Relaxed structures from a DFT study of an ordered monolayer of the thiol C6HF5S (R-SH → RS* + ½ H2, R = pentafluorophenyl) on bare Ru(0001)

They can include metastable forms, forms that only their symmetry keeps from distorting, and reference structures, such as a clean host or a free molecule. Many lattices were held, and may come from another functional. Learned potentials proposed many of the starting structures, and made any amorphous part.

A slab (12 C, 10 F, 32 Ru and 2 S atoms), relaxed in rev-vdW-DF2 with the first 16 atoms held:
56
Lattice="0 9.3427 0 -5.394 0 0 0 0 30" pbc="T T F"
Ru -2.697 1.557 1
Ru 0 1.557 1
Ru -4.045 3.893 1
Ru -1.349 3.893 1
Ru -2.697 6.228 1
Ru 0 6.228 1
Ru -4.045 8.564 1
Ru -1.349 8.564 1
Ru -4.045 0.779 3.126
Ru -1.349 0.779 3.126
Ru -2.697 3.114 3.126
Ru 0 3.114 3.126
Ru -4.045 5.45 3.126
Ru -1.349 5.45 3.126
Ru -2.697 7.786 3.126
Ru 0 7.786 3.126
Ru -2.695 1.556 5.273
Ru -0.003 1.556 5.273
Ru -4.045 3.887 5.254
Ru -1.348 3.886 5.274
Ru -5.392 6.228 5.272
Ru -2.7 6.226 5.274
Ru -4.046 8.557 5.275
Ru -1.348 8.559 5.254
Ru -4.046 0.776 7.307
Ru -1.348 5.447 7.306
Ru -1.349 0.8 7.357
Ru -2.673 3.098 7.362
Ru -0.025 3.097 7.363
Ru -4.046 5.471 7.357
Ru -5.37 7.769 7.363
Ru -2.721 7.768 7.362
S -4.039 3.893 9.068
S -1.352 8.565 9.067
F -4.749 0.621 10.838
C -1.321 8.604 10.848
C -4.039 3.926 10.85
F -0.6 5.3 10.874
F -2.092 2.543 10.974
F -3.277 7.237 11.006
C -5.021 4.637 11.548
C -0.321 9.307 11.529
C -3.061 3.258 11.594
C -2.29 7.942 11.61
C -0.287 0.013 12.917
C -5.029 4.689 12.937
C -3.056 3.3 12.984
C -2.268 7.979 13
F -4.709 0.704 13.554
F -0.592 5.385 13.592
F -2.106 2.638 13.683
C -4.041 4.018 13.661
F -3.209 7.323 13.715
C -1.263 8.689 13.659
F -4.043 4.064 15.002
F -1.232 8.728 14.999

A slab (12 C, 10 F, 32 Ru and 2 S atoms), relaxed in rev-vdW-DF2 with the first 16 atoms held:
56
Lattice="-2.697 9.3427 0 -5.394 0 0 0 0 30" pbc="T T F"
Ru -5.394 1.557 1
Ru -2.697 1.557 1
Ru -4.045 3.893 1
Ru -1.349 3.893 1
Ru -5.394 6.228 1
Ru -2.697 6.228 1
Ru -6.742 8.564 1
Ru -4.045 8.564 1
Ru -4.045 0.779 3.126
Ru -1.349 0.779 3.126
Ru -5.394 3.114 3.126
Ru -2.697 3.114 3.126
Ru -6.742 5.45 3.126
Ru -4.045 5.45 3.126
Ru -5.394 7.786 3.126
Ru -2.697 7.786 3.126
Ru -5.401 1.563 5.269
Ru -2.696 1.565 5.279
Ru -4.047 3.898 5.25
Ru -1.352 3.892 5.288
Ru -5.387 6.231 5.28
Ru -2.702 6.236 5.284
Ru -6.739 8.565 5.256
Ru -4.042 8.566 5.277
Ru -4.047 0.779 7.345
Ru -1.348 0.823 7.321
Ru -6.743 5.453 7.311
Ru -5.426 3.09 7.365
Ru -2.674 3.096 7.376
Ru -4.047 5.487 7.364
Ru -5.368 7.78 7.353
Ru -2.719 7.777 7.36
S -4.09 3.907 9.065
S -6.694 8.568 9.076
F -6.351 5.216 10.61
C -4.344 3.931 10.831
F -4.47 7.414 10.836
C -6.484 8.71 10.841
F -0.361 0.705 10.994
F -2.39 2.609 11.203
C -5.433 4.602 11.397
C -5.416 8.105 11.514
C -4.714 0.087 11.602
C -3.448 3.296 11.696
C -5.609 4.663 12.775
C -5.292 8.194 12.896
C -4.599 0.193 12.984
C -3.612 3.345 13.077
F -6.661 5.333 13.301
F -4.266 7.579 13.528
C -4.695 4.035 13.622
C -6.231 8.911 13.637
F -5.509 0.892 13.696
F -2.731 2.723 13.89
F -4.862 4.088 14.951
F -6.113 9 14.97

A slab (12 C, 10 F, 32 Ru and 2 S atoms), relaxed in rev-vdW-DF2 with the first 16 atoms held:
56
Lattice="-10.788 0 0 0 -4.6713 0 0 0 30" pbc="T T F"
Ru -8.091 -3.114 1
Ru -5.394 -3.114 1
Ru -2.697 -3.114 1
Ru 0 -3.114 1
Ru -9.44 -0.779 1
Ru -6.742 -0.779 1
Ru -4.045 -0.779 1
Ru -1.348 -0.779 1
Ru -9.44 -3.893 3.126
Ru -6.742 -3.893 3.126
Ru -4.045 -3.893 3.126
Ru -1.348 -3.893 3.126
Ru -8.091 -1.557 3.126
Ru -5.394 -1.557 3.126
Ru -2.697 -1.557 3.126
Ru 0 -1.557 3.126
Ru -9.439 -0.784 5.242
Ru -8.082 -3.111 5.272
Ru -5.398 -3.125 5.264
Ru -2.692 -3.125 5.267
Ru -0.008 -3.112 5.271
Ru -6.744 -0.776 5.27
Ru -4.045 -0.788 5.257
Ru -1.345 -0.776 5.271
Ru -9.439 -3.893 7.331
Ru -6.735 -3.894 7.327
Ru -4.045 -3.892 7.342
Ru -1.354 -3.892 7.328
Ru -5.411 -1.557 7.35
Ru -8.064 -1.579 7.356
Ru -2.679 -1.556 7.354
Ru -0.025 -1.58 7.355
S -4.045 -2.358 9.094
S -9.437 -0.765 9.06
F -5.786 -4.261 10.691
F -0.376 -3.612 10.752
C -9.472 -0.628 10.838
C -4.08 -2.592 10.854
F -7.779 -2.297 11.075
F -2.374 -0.951 11.168
C -10.341 -4.407 11.477
C -4.957 -3.507 11.451
C -8.634 -1.411 11.639
C -3.234 -1.856 11.691
C -4.994 -3.677 12.831
C -10.378 -4.302 12.863
C -8.658 -1.317 13.026
C -3.257 -2.016 13.073
F -5.845 -4.568 13.386
F -0.434 -3.431 13.46
C -4.141 -2.932 13.648
C -9.535 -0.424 13.644
F -7.85 -2.095 13.777
F -2.444 -1.279 13.858
F -4.174 -3.092 14.979
F -9.568 -0.328 14.981

A slab (12 C, 10 F, 40 Ru and 2 S atoms), relaxed in rev-vdW-DF2 with the first 20 atoms held:
64
Lattice="1.3485 11.6784 0 -5.394 0 0 0 0 30" pbc="T T F"
Ru -2.697 1.557 1
Ru 0 1.557 1
Ru -4.045 3.893 1
Ru -1.348 3.893 1
Ru -2.697 6.228 1
Ru 0 6.228 1
Ru -4.045 8.564 1
Ru -1.349 8.564 1
Ru -2.697 10.9 1
Ru 0 10.9 1
Ru -4.045 0.779 3.126
Ru -1.349 0.779 3.126
Ru -2.697 3.114 3.126
Ru 0 3.114 3.126
Ru -4.045 5.45 3.126
Ru -1.349 5.45 3.126
Ru -2.697 7.786 3.126
Ru 0 7.786 3.126
Ru -4.045 10.121 3.126
Ru -1.349 10.121 3.126
Ru -1.347 3.893 5.245
Ru -2.704 1.554 5.263
Ru 0.01 1.555 5.268
Ru -4.038 3.887 5.282
Ru -2.685 6.241 5.262
Ru 0.001 6.225 5.253
Ru -4.031 8.569 5.271
Ru -1.354 8.565 5.26
Ru -2.698 10.91 5.264
Ru -0.001 10.894 5.274
Ru -4.044 0.79 7.329
Ru -1.344 0.769 7.318
Ru -4.032 5.497 7.305
Ru -1.351 5.487 7.348
Ru -2.701 7.752 7.336
Ru -2.714 3.1 7.37
Ru 0.038 3.087 7.365
Ru 0.032 7.796 7.36
Ru -4.028 10.142 7.353
Ru -1.339 10.139 7.36
S -1.317 3.933 9.064
S -0.394 9.123 9.254
F -1.646 0.417 10.011
C 0.936 10.034 10.105
F -4.698 5.752 10.397
F -3.178 8.045 10.441
C 0.752 11.371 10.498
C -3.399 9.351 10.726
C -1.308 4.506 10.754
C -0.338 5.409 11.2
F -3.278 3.264 11.256
C -5.151 0.337 11.395
C -2.326 4.143 11.639
C -2.55 9.972 11.635
F 0.008 1.619 11.74
C -2.737 11.315 11.962
F -1.541 9.282 12.214
C -0.408 5.98 12.465
F -3.256 0.244 12.83
C -2.402 4.692 12.915
F 0.529 6.865 12.869
C -1.448 5.624 13.326
F -3.4 4.337 13.752
F -1.521 6.167 14.552

A slab (12 C, 10 F, 40 Ru and 2 S atoms), relaxed in rev-vdW-DF2 with the first 20 atoms held:
64
Lattice="-13.485 0 0 0 -4.6713 0 0 0 30" pbc="T T F"
Ru -10.788 -3.114 1
Ru -8.091 -3.114 1
Ru -5.394 -3.114 1
Ru -2.697 -3.114 1
Ru 0 -3.114 1
Ru -12.137 -0.779 1
Ru -9.44 -0.779 1
Ru -6.742 -0.779 1
Ru -4.045 -0.779 1
Ru -1.349 -0.779 1
Ru -12.137 -3.893 3.126
Ru -9.44 -3.893 3.126
Ru -6.742 -3.893 3.126
Ru -4.045 -3.893 3.126
Ru -1.349 -3.893 3.126
Ru -10.788 -1.557 3.126
Ru -8.091 -1.557 3.126
Ru -5.394 -1.557 3.126
Ru -2.697 -1.557 3.126
Ru 0 -1.557 3.126
Ru -9.442 -0.78 5.242
Ru -4.042 -0.784 5.243
Ru -10.793 -3.111 5.269
Ru -8.09 -3.11 5.276
Ru -5.392 -3.116 5.279
Ru -2.694 -3.116 5.276
Ru -0.001 -3.113 5.268
Ru -12.139 -0.783 5.271
Ru -6.744 -0.784 5.275
Ru -1.343 -0.784 5.269
Ru -12.188 -3.881 7.332
Ru -9.448 -3.891 7.342
Ru -6.743 -3.869 7.324
Ru -1.295 -3.885 7.333
Ru -0.001 -1.563 7.342
Ru -4.039 -3.899 7.356
Ru -10.841 -1.582 7.373
Ru -8.058 -1.583 7.375
Ru -5.427 -1.589 7.37
Ru -2.641 -1.591 7.37
S -9.459 -0.765 9.056
S -4.03 -0.844 9.06
F -11.249 -3.636 10.721
F -2.454 -2.794 10.825
C -4.173 -1.13 10.816
C -9.567 -0.659 10.834
F -5.923 -4.189 10.948
F -7.894 -2.34 11.091
C -10.459 -4.45 11.459
C -3.383 -2.071 11.487
C -8.771 -1.472 11.646
C -5.127 -0.426 11.559
C -10.555 -4.384 12.846
C -3.543 -2.303 12.851
C -5.288 -0.635 12.924
C -8.862 -1.425 13.033
F -11.409 -3.52 13.434
F -2.784 -3.225 13.48
F -6.195 -4.59 13.622
C -4.496 -1.582 13.574
C -9.755 -0.54 13.637
F -8.097 -2.234 13.795
F -4.643 -1.794 14.89
F -9.847 -0.485 14.974

A slab (12 C, 10 F, 40 Ru and 2 S atoms), relaxed in rev-vdW-DF2 with the first 20 atoms held:
64
Lattice="-8.091 -4.6713 0 1.3485 -7.007 0 0 0 30" pbc="T T F"
Ru -6.742 -10.121 1
Ru -5.394 -7.786 1
Ru -2.697 -7.786 1
Ru -6.743 -5.45 1
Ru -4.045 -5.45 1
Ru -1.348 -5.45 1
Ru -5.394 -3.114 1
Ru -2.697 -3.114 1
Ru 0 -3.114 1
Ru -1.349 -0.779 1
Ru -6.743 -8.564 3.126
Ru -4.046 -8.564 3.126
Ru -5.394 -6.228 3.126
Ru -2.697 -6.228 3.126
Ru 0 -6.228 3.126
Ru -6.743 -3.893 3.126
Ru -4.046 -3.893 3.126
Ru -1.349 -3.893 3.126
Ru -2.697 -1.557 3.126
Ru 0 -1.557 3.126
Ru -1.348 -0.778 5.246
Ru -6.746 -10.116 5.279
Ru -5.399 -7.787 5.274
Ru -2.698 -7.787 5.269
Ru -6.745 -5.455 5.28
Ru -1.342 -5.45 5.277
Ru -4.049 -5.447 5.253
Ru -5.387 -3.112 5.276
Ru -2.7 -3.112 5.279
Ru 0.005 -3.114 5.272
Ru -5.393 -10.853 7.321
Ru -6.739 -8.566 7.343
Ru -4.059 -8.603 7.331
Ru -2.694 -6.23 7.348
Ru -1.308 -3.908 7.324
Ru -1.387 -8.568 7.362
Ru -5.426 -6.251 7.365
Ru 0.003 -6.175 7.375
Ru -4.05 -3.844 7.379
Ru 0.028 -1.586 7.377
S -0.019 -7.769 9.053
S -4.053 -5.455 9.059
F -6.041 -11.107 10.776
C -0.082 -7.507 10.818
C -3.98 -5.399 10.84
F -1.947 -4.142 10.773
F -2.238 -8.532 11.003
F -5.986 -6.678 11.055
C 0.976 -6.869 11.476
C -2.948 -4.71 11.489
C -1.179 -7.92 11.583
C -4.978 -5.985 11.628
C 0.953 -6.653 12.849
C -2.922 -4.585 12.873
C -1.219 -7.708 12.959
C -4.967 -5.865 13.014
F -6.106 -10.71 13.463
F -1.916 -3.917 13.482
C -0.15 -7.074 13.596
C -3.938 -5.159 13.64
F -2.284 -8.117 13.681
F -5.945 -6.424 13.754
F -0.182 -6.872 14.922
F -3.916 -5.043 14.977

A slab (12 C, 10 F, 40 Ru and 2 S atoms), relaxed in rev-vdW-DF2 with the first 20 atoms held:
64
Lattice="-8.091 -4.6713 0 1.3485 -7.007 0 0 0 30" pbc="T T F"
Ru -6.742 -10.121 1
Ru -5.394 -7.786 1
Ru -2.697 -7.786 1
Ru -6.743 -5.45 1
Ru -4.045 -5.45 1
Ru -1.348 -5.45 1
Ru -5.394 -3.114 1
Ru -2.697 -3.114 1
Ru 0 -3.114 1
Ru -1.349 -0.779 1
Ru -6.743 -8.564 3.126
Ru -4.046 -8.564 3.126
Ru -5.394 -6.228 3.126
Ru -2.697 -6.228 3.126
Ru 0 -6.228 3.126
Ru -6.743 -3.893 3.126
Ru -4.046 -3.893 3.126
Ru -1.349 -3.893 3.126
Ru -2.697 -1.557 3.126
Ru 0 -1.557 3.126
Ru -4.043 -5.469 5.242
Ru -6.733 -10.125 5.283
Ru -5.406 -7.79 5.264
Ru -2.692 -7.787 5.269
Ru -6.742 -5.438 5.284
Ru -1.348 -5.449 5.274
Ru -5.397 -3.126 5.253
Ru -2.678 -3.126 5.254
Ru 0.002 -3.108 5.266
Ru -1.339 -0.778 5.26
Ru -4.05 -8.546 7.343
Ru 0.017 -6.258 7.325
Ru -5.369 -6.236 7.309
Ru -4.034 -3.925 7.318
Ru -2.732 -1.581 7.332
Ru -6.729 -8.569 7.365
Ru -2.675 -6.249 7.392
Ru -6.7 -3.873 7.405
Ru -1.365 -3.892 7.361
Ru 0.001 -1.54 7.362
S 0.016 -3.062 9.119
C -2.113 -8.315 9.311
S -5.201 -3.589 9.299
C -2.054 -6.818 9.397
C -3.529 -8.808 9.46
F -0.686 -6.411 9.592
C -2.926 -6.16 10.329
C -4.348 -8.104 10.373
F -7.759 -4.972 10.387
F -2.664 -1.875 10.382
F -2.67 -4.913 10.747
C -4.062 -6.805 10.805
F -5.447 -8.699 10.871
C 0.076 -2.631 10.857
C 0.191 -1.3 11.279
F -0.034 -4.917 11.518
F -4.914 -6.162 11.636
C -0.002 -3.616 11.85
C -7.883 -5.631 12.627
F -6.38 -11.355 13.006
C -0.005 -3.292 13.203
C 0.097 -1.958 13.594
F -0.084 -4.262 14.135
F 0.115 -1.638 14.898

A slab (6 C, 5 F, 24 Ru and 1 S atoms), relaxed in rev-vdW-DF2 with the first 12 atoms held:
36
Lattice="-1.3485 7.007 0 -5.394 0 0 0 0 30" pbc="T T F"
Ru -5.394 1.557 1
Ru -2.697 1.557 1
Ru -4.045 3.893 1
Ru -1.349 3.893 1
Ru -5.394 6.228 1
Ru -2.697 6.228 1
Ru -4.045 0.779 3.126
Ru -1.349 0.779 3.126
Ru -5.394 3.114 3.126
Ru -2.697 3.114 3.126
Ru -4.045 5.45 3.126
Ru -1.349 5.45 3.126
Ru -5.392 6.226 5.242
Ru -5.385 1.561 5.272
Ru -2.7 1.562 5.274
Ru -4.042 3.891 5.258
Ru -1.352 3.89 5.269
Ru -2.696 6.228 5.272
Ru -1.347 0.825 7.316
Ru -5.391 3.085 7.326
Ru -2.697 3.119 7.335
Ru -4.042 0.838 7.377
Ru -4.018 5.425 7.364
Ru -1.374 5.432 7.36
S -5.394 6.234 9.046
F -2.009 0.612 10.773
C -5.304 6.237 10.826
F -1.85 4.853 11.023
C -4.287 6.939 11.483
C -6.236 5.541 11.605
C -4.197 6.951 12.871
C -6.157 5.544 12.995
F -1.859 0.627 13.486
C -5.135 6.25 13.631
F -1.678 4.879 13.73
F -5.054 6.257 14.97

A slab (6 C, 5 F, 24 Ru and 1 S atoms), relaxed in rev-vdW-DF2 with the first 12 atoms held:
36
Lattice="-8.091 0 0 0 -4.6713 0 0 0 30" pbc="T T F"
Ru -5.394 -3.114 1
Ru -2.697 -3.114 1
Ru 0 -3.114 1
Ru -6.742 -0.779 1
Ru -4.045 -0.779 1
Ru -1.349 -0.779 1
Ru -6.742 -3.893 3.126
Ru -4.045 -3.893 3.126
Ru -1.349 -3.893 3.126
Ru -5.394 -1.557 3.126
Ru -2.697 -1.557 3.126
Ru 0 -1.557 3.126
Ru -5.394 -3.113 5.247
Ru -2.698 -3.119 5.27
Ru 0 -3.12 5.27
Ru -6.742 -0.785 5.267
Ru -4.046 -0.784 5.268
Ru -1.349 -0.784 5.26
Ru -1.349 -3.901 7.33
Ru -2.657 -1.552 7.331
Ru -0.041 -1.553 7.331
Ru -6.792 -3.922 7.377
Ru -3.996 -3.922 7.379
Ru -5.394 -1.581 7.355
S -5.4 -3.179 9.124
C -5.421 -1.957 10.453
F -7.807 -1.899 10.456
F -3.036 -1.898 10.522
C -6.628 -1.459 10.957
C -4.228 -1.459 10.99
C -6.652 -0.479 11.944
C -4.233 -0.479 11.979
F -7.823 -4.66 12.394
C -5.45 -4.662 12.459
F -3.076 -4.661 12.465
F -5.463 -3.708 13.411

A slab (6 C, 5 F, 24 Ru and 1 S atoms), relaxed in rev-vdW-DF2 with the first 12 atoms held:
36
Lattice="-1.3485 7.007 0 -5.394 0 0 0 0 30" pbc="T T F"
Ru -5.394 1.557 1
Ru -2.697 1.557 1
Ru -4.045 3.893 1
Ru -1.349 3.893 1
Ru -5.394 6.228 1
Ru -2.697 6.228 1
Ru -4.045 0.779 3.126
Ru -1.349 0.779 3.126
Ru -5.394 3.114 3.126
Ru -2.697 3.114 3.126
Ru -4.045 5.45 3.126
Ru -1.349 5.45 3.126
Ru -5.393 6.225 5.243
Ru -5.385 1.56 5.272
Ru -2.7 1.562 5.275
Ru -4.041 3.891 5.259
Ru -1.353 3.89 5.267
Ru -2.697 6.228 5.271
Ru -1.348 0.825 7.316
Ru -5.395 3.085 7.327
Ru -2.694 3.117 7.337
Ru -4.042 0.838 7.377
Ru -4.02 5.426 7.365
Ru -1.376 5.431 7.359
S -5.399 6.228 9.046
F -0.716 0.519 10.806
C -5.485 6.182 10.825
F -3.52 4.83 10.986
C -6.516 6.846 11.5
C -4.543 5.48 11.586
C -6.607 6.817 12.887
C -4.627 5.435 12.974
F -0.868 0.453 13.52
C -5.661 6.106 13.628
F -3.708 4.758 13.692
F -5.744 6.073 14.967

A slab (6 C, 5 F, 24 Ru and 1 S atoms), relaxed in rev-vdW-DF2 with the first 12 atoms held:
36
Lattice="-1.3485 7.007 0 -5.394 0 0 0 0 30" pbc="T T F"
Ru -5.394 1.557 1
Ru -2.697 1.557 1
Ru -4.045 3.893 1
Ru -1.349 3.893 1
Ru -5.394 6.228 1
Ru -2.697 6.228 1
Ru -4.045 0.779 3.126
Ru -1.349 0.779 3.126
Ru -5.394 3.114 3.126
Ru -2.697 3.114 3.126
Ru -4.045 5.45 3.126
Ru -1.349 5.45 3.126
Ru -2.684 1.549 5.24
Ru -4.037 3.9 5.248
Ru -5.379 6.227 5.241
Ru -5.395 1.547 5.266
Ru -1.344 3.894 5.259
Ru -2.715 6.226 5.272
Ru -4.026 0.81 7.324
Ru -5.412 3.106 7.333
Ru -2.694 3.123 7.322
Ru -1.342 5.474 7.302
Ru -1.327 0.751 7.403
Ru -4.06 5.414 7.383
C -4.673 1.295 9.273
S -3.642 3.959 9.295
C -0.505 0.444 9.436
C -5.017 2.755 9.475
F -1.432 6.049 9.517
F -3.75 0.917 10.323
C -5.91 3.007 10.545
C -1.241 0.716 10.645
C -1.285 2.004 11.15
F -5.981 4.228 11.09
F -3.166 6.726 11.312
F -2.06 2.305 12.208
